Computed values

CuInPb2 (Cmcm), (010) surface by r2SCAN meta-GGA → H adsorption energy (r2SCAN) 0.63 eV
Pt4Cu5Zn (P4/m), (211) surface, slab: large by r2SCAN meta-GGA → H adsorption energy (r2SCAN) -0.62 eV, ΔE_ads(CH3) at the r²SCAN level 0.46 eV, r2SCAN adsorption energy of H relative to that of CH3 -1.08 eV
NiPtSi (111) surface (No. 129), slab: large by r2SCAN meta-GGA → H adsorption energy (r2SCAN) -0.42 eV, S adsorption energy (r2SCAN) -1.36 eV, hydrogen adsorption energy minus sulfur adsorption energy with the r2SCAN meta-GGA functional 0.94 eV
Zr2Si3As (010) surface (No. 63), slab: large by r2SCAN meta-GGA → H adsorption energy (r2SCAN) -0.39 eV, ΔE_ads(CO) at the r²SCAN level -0.64 eV, r2SCAN adsorption energy of H relative to that of CO 0.26 eV